DFT results

4H-SiC:Cd (P63mc, [Cd] = 1.3×10²¹ cm⁻³, 2.78% of Si sites), periodic neutral impurity centers of 3m symmetry, hexagonal site with a first shell of 4 C, pristine r2SCAN lattice vectors, non-SOC calculation; HSE06 on r²SCAN geometries (remark: not checked against measurements; another form is close in energy, and other methods may prefer it; the valence band edge is ill-defined); theoretical mean energy of the third-lowest minority-spin impurity band in the gap (above the valence band edge) 1.30 eV; theoretical bottom of the third-lowest minority-spin impurity band in the gap (above the valence band edge) 1.25 eV; theoretical top of the third-lowest minority-spin impurity band in the gap (above the valence band edge) 1.45 eV; filling of the third-lowest minority-spin impurity band in the gap 0.0 %; share on Cd of the third-lowest minority-spin impurity band in the gap 19 %; share on Cd's neighbors of the third-lowest minority-spin impurity band in the gap 42 %